First-principles data

compound  functional  shortest Ta-Ta distance [Å]
Σ5 (790)/(11 -3 0)[001] asymmetric tilt grain boundary in bcc Ta  r2SCAN  2.64